First-principles data

1. TaW2N3(10-10) surface [P-62c, #190], t_film = 13.0 Å: DFT-PBE specific surface energy 2.1 J/m2
2. GaAlSb2(11-20) surface [R3m, #160], t_film = 8.7 Å: DFT (LDA) (remark: doubtful: it includes the strain energy of another functional's geometry) specific surface energy 0.7 J/m2
3. Na2HgO2 [I4/mmm], (110) surface, 7.4 Å film: MACE-MPA-0 (machine-learned potential) specific surface energy 0.2 J/m2
4. Pd4Au3Ag2In3(010) surface [Imm2, #44], t_film = 6.3 Å: vdW-DF-cx (remark: doubtful: it includes the strain energy of another functional's geometry) specific surface energy 1.5 J/m2
5. Al3NPAs(11-20) surface [P3m1, #156], t_film = 7.3 Å: PET-OMat-S (machine-learned potential) specific surface energy 0.3 J/m2
6. InBSb2(11-20) surface [P3m1, #156], t_film = 4.0 Å: DFT-PBEsol specific surface energy 0.3 J/m2
7. Li2CaSiO4 [I-42m], (100) surface, 10.1 Å film: rigid-ion Morse (force field) specific surface energy 1.2 J/m2
8. TaNb5P6(010) surface [Imm2, #44], t_film = 15.1 Å: DFT-PBEsol (remark: doubtful: it includes the strain energy of another functional's geometry) specific surface energy 2.9 J/m2
9. tetragonal MgH2(001) surface, t_film = 9.0 Å: PET-MAD-S 1.6 (machine-learned potential) specific surface energy 0.8 J/m2
10. VWMoSi6(100) surface [Fmm2, #42], t_film = 6.7 Å: DFT-PBEsol specific surface energy 2.4 J/m2
11. SrB6(110) surface [Pm-3m, #221], t_film = 5.9 Å: PBE+D3(BJ) (remark: doubtful: it includes the strain energy of another functional's geometry) specific surface energy 3.1 J/m2
12. gamma TiAl(110) surface, t_film = 4.0 Å: WC (remark: doubtful: it includes the strain energy of another functional's geometry) specific surface energy 1.9 J/m2
13. BaFe2PAs(100) surface [I4mm, #107], t_film = 5.8 Å: SevenNet-l3i5 (machine-learned potential) specific surface energy 1.0 J/m2
14. Sc2Co [I4/mcm], (101) surface, 4.2 Å film: DFT-PBE specific surface energy 1.2 J/m2
15. In2GaP2Sb(11-20) surface [P3m1, #156], t_film = 6.4 Å: DFT-PBE specific surface energy 0.4 J/m2
16. Mg2NiZnSn2(11-20) surface [R3m, #160], t_film = 4.4 Å: PET-OMat-S (machine-learned potential) specific surface energy 0.7 J/m2